Calculated properties

* Zr12C6As2PSe3 in P-62m: LDA (remark: doubtful: it includes the strain energy of another functional's geometry) mixing energy relative to Zr4C2PSe and Zr4C2AsSe in the P-6m2 structure 3.349 meV per atom